{"compound": "reduced-density amorphous InGaZnO4 (ρ = 5.53 g cm⁻³)", "system": "O atom (bonded to 1 In, 1 Ga and 2 Zn; 3.26 Å from the defect) at an O vacancy (charge 0; the missing O was bonded to 2 In, 1 Ga and 1 Zn; nearest metals Zn at 1.5 Å, Ga at 1.6 Å, In at 2.3 Å, In at 2.6 Å and Zn at 3.8 Å)", "method": "HSE06 on r2SCAN geometries", "remark": "such values missed their lab check; a learned potential made the glass; the sign means little, as η is near 1", "C_Q (e²qQ/h) of ¹⁷O [MHz]": -4.00}
{"compound": "amorphous 1:2:1 indium-gallium-zinc oxide", "system": "O atom (bonded to 4 In; 3.27 Å from the defect) at an O vacancy (charge 0; the missing O was bonded to 1 In, 2 Ga and 1 Zn; nearest metals Ga at 1.6 Å, In at 1.7 Å, Ga at 2.5 Å, Zn at 2.6 Å and In at 3.8 Å)", "method": "HSE06 on r2SCAN geometries", "remark": "such values missed their lab check; a learned potential made the glass", "C_Q (e²qQ/h) of ¹⁷O [MHz]": -1.87}
{"compound": "amorphous 2:1:1 indium-gallium-zinc oxide", "system": "O atom (bonded to 1 In, 2 Ga and 1 Zn; 2.48 Å from the defect) at interstitial H (charge -1; as H on metal; nearest metals Ga at 1.7 Å, Ga at 1.7 Å, Ga at 2.8 Å, Ga at 3.1 Å and Zn at 3.3 Å)", "method": "HSE06 on r2SCAN geometries", "remark": "such values missed their lab check; a learned potential made the glass; usually not the lowest form at this charge", "C_Q (e²qQ/h) of ¹⁷O [MHz]": 4.58}
{"compound": "amorphous In-Zn oxide (In:Zn = 1:1)", "system": "O atom (bonded to 1 In and 3 Zn; 2.89 Å from the defect) at interstitial H (charge +1; as a hydroxyl; nearest metals Zn at 2.5 Å, Zn at 2.5 Å, In at 2.8 Å, In at 2.9 Å and In at 3.1 Å)", "method": "LAK on r2SCAN geometries", "remark": "such values missed their lab check; a learned potential made the glass", "C_Q (e²qQ/h) of ¹⁷O [MHz]": -1.73}
{"compound": "amorphous Ga-Zn oxide (Ga:Zn = 5:1)", "system": "O atom (bonded to 3 Ga; 3.11 Å from the defect) at interstitial H (charge -1; as a hydroxyl; nearest metals Ga at 2.4 Å, Ga at 2.6 Å, Ga at 2.6 Å, Ga at 2.8 Å and Zn at 2.8 Å)", "method": "HSE06 on r2SCAN geometries", "remark": "such values missed their lab check; a learned potential made the glass; it may ionize in a larger cell; metals trap two of the electrons, and in HSE06 such forms are almost never as stable as charge +1; includes a lasting rearrangement of the glass", "C_Q (e²qQ/h) of ¹⁷O [MHz]": 5.44}
{"compound": "amorphous ternary oxide containing indium and zinc in a mole ratio of 1 to 3", "system": "O atom (bonded to 2 In and 2 Zn; 3.08 Å from the defect) at interstitial H (charge +1; as a hydroxyl; nearest metals Zn at 2.4 Å, Zn at 2.5 Å, Zn at 2.6 Å, In at 2.7 Å and Zn at 2.8 Å)", "method": "r²SCAN", "remark": "such values missed their lab check; a learned potential made the glass; includes a lasting rearrangement of the glass", "C_Q (e²qQ/h) of ¹⁷O [MHz]": 2.12, "electric field gradient asymmetry parameter": 0.25}
{"compound": "amorphous 1:1:2 indium-gallium-zinc oxide", "system": "O atom (bonded to 2 Ga and 1 Zn; 3.37 Å from the defect) at interstitial H (charge -1; as a hydroxyl; nearest metals Zn at 2.5 Å, In at 2.6 Å, Zn at 2.6 Å, Zn at 2.9 Å and Zn at 3.0 Å)", "method": "HSE06 on r2SCAN geometries", "remark": "such values missed their lab check; a learned potential made the glass; it may ionize in a larger cell; metals trap two of the electrons, and in HSE06 such forms are almost never as stable as charge +1; includes a lasting rearrangement of the glass", "C_Q (e²qQ/h) of ¹⁷O [MHz]": 5.16}
{"compound": "amorphous 1:4:1 indium-gallium-zinc oxide", "system": "O atom (bonded to 1 In and 2 Ga; 3.22 Å from the defect) at interstitial H (charge +1; as a hydroxyl; nearest metals Ga at 2.4 Å, Ga at 2.5 Å, Ga at 2.6 Å, Ga at 2.6 Å and In at 2.7 Å)", "method": "r²SCAN", "remark": "such values missed their lab check; a learned potential made the glass", "C_Q (e²qQ/h) of ¹⁷O [MHz]": 5.37, "electric field gradient asymmetry parameter": 0.57}
{"compound": "amorphous 10:1:1 indium-gallium-zinc oxide", "system": "O atom (bonded to 2 In and 1 Ga; 2.65 Å from the defect) at interstitial H (charge -1; as H on metal; nearest metals In at 1.8 Å, In at 2.7 Å, In at 2.7 Å, In at 3.1 Å and In at 3.1 Å)", "method": "HSE06 on r2SCAN geometries", "remark": "such values missed their lab check; a learned potential made the glass; usually not the lowest form at this charge", "C_Q (e²qQ/h) of ¹⁷O [MHz]": 5.07}
{"compound": "amorphous ternary oxide containing indium and zinc in a mole ratio of 1 to 2", "system": "O atom (bonded to 2 In and 2 Zn at 1.92 to 2.59 Å), quenched, defect-free, sample ID 2", "method": "HSE06 on r2SCAN geometries", "remark": "such values missed their lab check; a learned potential made the glass", "C_Q (e²qQ/h) of ¹⁷O [MHz]": 2.13}
{"compound": "amorphous In-Ga-Zn oxide (In:Ga:Zn = 4:2:3)", "system": "O atom (bonded to 2 In, 1 Ga and 1 Zn; to 1 In, 1 Ga and 1 Zn without the defect; 2.85 Å from the defect) at interstitial H (charge -1; as H on metal; nearest metals In at 1.8 Å, Ga at 2.3 Å, Ga at 2.7 Å, Zn at 2.8 Å and Zn at 3.0 Å)", "method": "r²SCAN", "remark": "such values missed their lab check; a learned potential made the glass; usually not the lowest form at this charge", "C_Q (e²qQ/h) of ¹⁷O [MHz]": -2.83, "electric field gradient asymmetry parameter": 0.28}
{"compound": "amorphous 4:1:1 indium-gallium-zinc oxide", "system": "O atom (bonded to 2 In and 1 Zn; 3.97 Å from the defect) at interstitial H (charge -1; as a hydroxyl; nearest metals In at 2.5 Å, Zn at 2.6 Å, In at 2.7 Å, In at 2.7 Å and In at 3.0 Å)", "method": "r²SCAN", "remark": "such values missed their lab check; a learned potential made the glass; it may ionize in a larger cell; metals trap two of the electrons, and in HSE06 such forms are almost never as stable as charge +1", "C_Q (e²qQ/h) of ¹⁷O [MHz]": 4.99, "electric field gradient asymmetry parameter": 0.45}
{"compound": "amorphous ternary oxide containing indium and gallium in a mole ratio of 1 to 1", "system": "O atom (bonded to 2 In and 1 Ga; 3.07 Å from the defect) at interstitial H (charge -1; as H on metal; nearest metals Ga at 1.7 Å, In at 2.0 Å, In at 2.7 Å, Ga at 3.0 Å and In at 3.6 Å)", "method": "LAK on r2SCAN geometries", "remark": "such values missed their lab check; a learned potential made the glass; usually not the lowest form at this charge", "C_Q (e²qQ/h) of ¹⁷O [MHz]": 3.83}
{"compound": "amorphous 1:3:6 indium-gallium-zinc oxide", "system": "O atom (bonded to 1 In, 1 Ga and 2 Zn at 1.92 to 2.22 Å), quenched, defect-free, sample ID 4", "method": "LAK on r2SCAN geometries", "remark": "such values missed their lab check; a learned potential made the glass", "C_Q (e²qQ/h) of ¹⁷O [MHz]": -2.29}
{"compound": "amorphous 3:1:2 indium-gallium-zinc oxide", "system": "O atom (bonded to 2 In and 2 Zn at 2.01 to 2.19 Å), quenched, defect-free, sample ID 6", "method": "HSE06 on r2SCAN geometries", "remark": "such values missed their lab check; a learned potential made the glass", "C_Q (e²qQ/h) of ¹⁷O [MHz]": 2.40}
{"compound": "amorphous In-Ga-Zn oxide (In:Ga:Zn = 1:3:2)", "system": "O atom (bonded to 2 Ga and 1 Zn; 3.72 Å from the defect) at interstitial H (charge -1; as a hydroxyl; nearest metals Ga at 2.4 Å, Zn at 2.6 Å, In at 3.0 Å, Ga at 3.1 Å and Zn at 3.3 Å)", "method": "HSE06 on r2SCAN geometries", "remark": "such values missed their lab check; a learned potential made the glass; metals trap two of the electrons, and in HSE06 such forms are almost never as stable as charge +1; includes a lasting rearrangement of the glass", "C_Q (e²qQ/h) of ¹⁷O [MHz]": 4.30}
{"compound": "amorphous Ga2O3", "system": "O atom (bonded to 3 Ga at 1.88 to 1.96 Å), quenched, defect-free, sample ID 3", "method": "LAK on r2SCAN geometries", "remark": "such values missed their lab check; a learned potential made the glass", "C_Q (e²qQ/h) of ¹⁷O [MHz]": 5.71}
{"compound": "amorphous 2:2:1 indium-gallium-zinc oxide", "system": "O atom (of a hydroxyl; neighbours Ga at 1.92 Å (which has 5 O), In at 2.29 Å (6 O), In at 2.43 Å (5 O); H at 1.004 Å; 1.0 Å from the defect) at interstitial H (charge -1; as a hydroxyl; nearest metals Ga at 2.4 Å, Zn at 2.6 Å, Zn at 2.6 Å, In at 2.8 Å and Ga at 2.9 Å)", "method": "r²SCAN", "remark": "such values missed their lab check; a learned potential made the glass; it may ionize in a larger cell; metals trap two of the electrons, and in HSE06 such forms are almost never as stable as charge +1; the sign means little, as η is near 1", "C_Q (e²qQ/h) of ¹⁷O [MHz]": -4.06, "electric field gradient asymmetry parameter": 0.95}